{"compound": "β-Ga2O3", "space_group": "C2/m", "system": "Ca on Ga's site next to a vacancy of O, in its lowest form at each charge", "method": "DD-r²SCAN", "remark": "the supercell may bias an open shell's anisotropy; not checked against measurements", "∂E^f/∂ε_biax, (001) plane, tensile ε > 0, q = +2, E_F = VBM [meV/%]": -64, "linear coefficient of E_f(ε) for uniaxial stress in the [100] direction, ε > 0 in tension, charge state +2, ε_F at the VBM [meV/%]": 36}